{"formula": "orthorhombic Al7GaP2As6", "sg": "Imm2", "xc": "DFT-PBEsol", "D_calc [g cm⁻³]": 3.592, "average distance from each atom to its closest neighbor [Å]": 2.416, "unit cell dimension a [Å]": 7.954, "unit-cell edge length b [Å]": 7.956, "unit-cell parameter c [Å]": 11.25, "average bond length from Ga to its 4 closest atoms [Å]": 2.434}
{"formula": "SiGe5N8", "sg": "Cc", "case": "neutral Ge vacancy (site 5 of 5), 28-atom cell", "xc": "DFT-PBEsol", "mean outward relaxation of the nearest neighbours around the defect [Å]": 0.031, "largest displacement magnitude among host-lattice atoms [Å]": 0.238}
{"formula": "rhombohedral In3GaN4(11-20) surface", "sg": "R3m", "case": "5.2 Å slab", "xc": "hybrid DFT (HSE06)", "electron affinity (EA) [eV]": 4.3}
{"formula": "MnBi2Te4", "sg": "R-3m", "xc": "PBE+D3(BJ)", "formation energy per atom [eV/atom]": -0.2}
{"formula": "orthorhombic Sb2S3", "sg": "Pnma", "case": "free-standing 2D crystal, 1L", "xc": "PBE0@PBE", "calculated minimum direct band gap [eV]": 2.552, "experimental value": "bulk Sb2S3 (Pnma): smallest direct gap 1.72 eV (single crystal, direct, optical absorption)"}
{"formula": "orthorhombic PbSn4SeTe4", "sg": "Fmm2", "case": "Sb at the Te position (Sb(Te)) (site 2 of 4), 1 of 12 replaced", "xc": "revPBE", "remark": "doubtful: it includes the strain energy of another functional's geometry", "substitutional energy [eV]": 1.2}
{"formula": "rhombohedral Zn2SSe(11-20) surface", "sg": "R3m", "case": "4.0 Å slab", "xc": "HSE06@PBE", "calculated VBM–CBM gap [eV]": 3.6}
{"formula": "FeCoNi2B2", "sg": "Fmm2", "case": "(110) surface, 7.3 Å film", "xc": "DFT-PBE", "average distance from each atom to its closest neighbor [Å]": 2.035, "slab thickness d between the centres of the outermost atoms [Å]": 6.376, "closest atom–atom distance [Å]": 1.940}